Simulation summary

Formula, Symmetry, Method, Computed band gap [eV]
Ga4Li4SSe7, P3m1, DFT-LDA, 0.00